DFT results

Q: What does r²SCAN+rVV10 give for triclinic KC2O4N5·2H2O in P1?
A: The ratio of bulk modulus to shear modulus is 3.35, the longitudinal sound velocity v_L is 3.72 km s⁻¹, the transverse sound velocity is 1.72 km s⁻¹, the average elastic wave velocity v_m is 1.94 km s⁻¹, the θ_D is 260 K and the minimum lattice thermal conductivity is 0.81 W/(m K).

Q: What does DFT (r2SCAN) give for orthorhombic IrAgB in Fdd2 (remark: metallic, and in good metals electrons carry most of the heat)?
A: The ratio of bulk modulus to shear modulus is 2.66, the longitudinal sound velocity v_L is 4.90 km s⁻¹, the transverse sound velocity is 2.45 km s⁻¹, the average elastic wave velocity v_m is 2.75 km s⁻¹, the θ_D is 347 K and the minimum lattice thermal conductivity is 0.98 W/(m K).

Task: estimate the DFT (r2SCAN) result for Y3PtIn5 in P-62m (remark: metallic, and in good metals electrons carry most of the heat).
Answer: ratio of bulk modulus to shear modulus 1.60, longitudinal sound velocity v_L 4.25 km s⁻¹, transverse sound velocity 2.48 km s⁻¹, average elastic wave velocity v_m 2.75 km s⁻¹, θ_D 284 K and minimum lattice thermal conductivity 0.61 W/(m K)

Task: estimate the r²SCAN+U result for monoclinic Fe2Ti2O7 in C2/m.
Answer: ratio of bulk modulus to shear modulus 3.02, longitudinal sound velocity v_L 7.54 km s⁻¹, transverse sound velocity 3.61 km s⁻¹, average elastic wave velocity v_m 4.06 km s⁻¹, θ_D 524 K and minimum lattice thermal conductivity 1.5 W/(m K)

Q: What does DFT (r2SCAN) give for tetragonal Mn2TiGa in P4/mmm (remark: metallic, and in good metals electrons carry most of the heat)?
A: The ratio of bulk modulus to shear modulus is 1.47, the longitudinal sound velocity v_L is 5.45 km s⁻¹, the transverse sound velocity is 3.26 km s⁻¹, the average elastic wave velocity v_m is 3.61 km s⁻¹, the θ_D is 450 K and the minimum lattice thermal conductivity is 1.2 W/(m K).

Q: What does DFT (r2SCAN) give for YRh2GeSi in P4/nmm (remark: metallic, and in good metals electrons carry most of the heat)?
A: The ratio of bulk modulus to shear modulus is 2.90, the longitudinal sound velocity v_L is 5.51 km s⁻¹, the transverse sound velocity is 2.68 km s⁻¹, the average elastic wave velocity v_m is 3.01 km s⁻¹, the θ_D is 349 K and the minimum lattice thermal conductivity is 0.92 W/(m K).

Q: What does r²SCAN+U give for triclinic YMnW2O8 in P1?
A: The ratio of bulk modulus to shear modulus is 2.39, the longitudinal sound velocity v_L is 4.72 km s⁻¹, the transverse sound velocity is 2.45 km s⁻¹, the average elastic wave velocity v_m is 2.74 km s⁻¹, the θ_D is 351 K and the minimum lattice thermal conductivity is 0.99 W/(m K).

Q: What does DFT (r2SCAN) give for CuGaSe2 in P3m1 (remark: metallic, and in good metals electrons carry most of the heat)?
A: The ratio of bulk modulus to shear modulus is 2.56, the longitudinal sound velocity v_L is 4.22 km s⁻¹, the transverse sound velocity is 2.14 km s⁻¹, the average elastic wave velocity v_m is 2.40 km s⁻¹, the θ_D is 254 K and the minimum lattice thermal conductivity is 0.60 W/(m K).
In experiments on CuGaSe2 (chalcopyrite, I-42d), the Debye temperature is 275 K.